Al2Pt5Y (I4/mmm, tetragonal)
functional: BEEF-vdW
remark: doubtful: it includes the strain energy of another functional's geometry
ΔHf: -1.06 eV atom⁻¹